Simulation summary

ordered Mg$_2$Cd$_{0.5}$Hg$_{0.5}$BeSe$_4$ (space group Pm)
functional: r²SCAN
volume per atom: 24.6 Å^3/atom